Calculated properties

DD-PBE0 on HSE06 geometries gives Te on Si's site next to a vacancy of Si in diamond cubic Si in Fd-3m (charge 0, spin 1, about C3v symmetry) (remark: such values missed their lab check; the ground state is unsure; not corrected for spin contamination) a D_SS of 597 MHz and a magnitude of the transverse zero-field splitting from dipolar spin-spin coupling alone of 0.00 MHz.
DD-PBE0 on HSE06 geometries gives the complex formed by Mg replacing Si and vanadium replacing Si in 4H-silicon carbide in P63mc (4H, charge state +1, S = 1, Si(h) and Si(k) sites, approx. Cs symmetry) (remark: such values missed their lab check; not corrected for spin contamination) a D_SS of 1335 MHz and a magnitude of the transverse zero-field splitting from dipolar spin-spin coupling alone of 186 MHz.